{"compound": "low-density a-InGaZnO4 (ρ = 5.53 g/cm³)", "system": "O atom (bonded to 1 In and 2 Ga; 2.90 Å from the defect) at an O vacancy (charge +2; the missing O was bonded to 2 In and 1 Ga; nearest metals In at 2.2 Å, Ga at 2.3 Å, In at 2.4 Å, In at 3.3 Å and Ga at 3.6 Å)", "method": "r2SCAN meta-GGA", "remark": "not checked against measurements; a learned potential made the glass; without the cell's charged background, about 0.2 eV higher per unit of positive charge; with the core hole its sign may differ", "initial-state chemical shift of the O 1s binding energy from its mean in the defect-free film [eV]": 0.55, "O 1s binding energy shift in the initial-state approximation, relative to the same atom without the defect [eV]": 0.24}